Computed values

r2SCAN+rVV10 predicts that In4As3P (P-43m) has a net magnetic moment of 0.00 μB/atom.
r²SCAN predicts that Sr3HfSn12O16 (#1) has a bulk modulus of 32 GPa.